DFT results

| Formula | Space group | Functional | Formation enthalpy [eV atom⁻¹] |
|---|---|---|---|
| NiIrSi | F-43m, No. 216 | DFT (r2SCAN) | -0.59 |
| wurtz-stannite AgCd2GaS4 | - | HSE06+D3 | -0.69 |
| Pb2Mn3O8 | R-3m | r²SCAN+rVV10 | -1.81 |
| Fe14ZnGe | Cmmm, No. 65 | DFT (r2SCAN) | -0.01 |
| RbZnBr3 | C2/c, No. 15 | r²SCAN+rVV10 | -1.39 |
| TiV3 | Cmmm, No. 65 | DFT (r2SCAN) | 0.06 |
| Pr3Si2S8Cl | C2/c | DFT (r2SCAN) | -1.77 |
| Ba8Ca8La8Bi7SbO48 | C2/m, No. 12 | r²SCANh | -2.64 |
| Ruddlesden-Popper BaLa2Fe2O7 | - | DFT (r2SCAN) | -2.83 |
| MgZrAg | P4/nmm, No. 129 | DFT (r2SCAN) | -0.14 |
| double perovskite La2MgSnO6 | - | DFT (r2SCAN) | -3.09 |
| InGa3As4 | I-42m | DFT (r2SCAN) | -0.43 |
| pyrochlore Cd2Ru2O7 | - | DFT (r2SCAN) | -1.21 |
| Cu4Ge | I4/m, No. 87 | OFR2 | 0.01 |
| MoOsBe4 | F-43m | DFT (r2SCAN) | -0.36 |
| VW17Se36 | P-6m2, No. 187 | HSE06+D3 | -0.64 |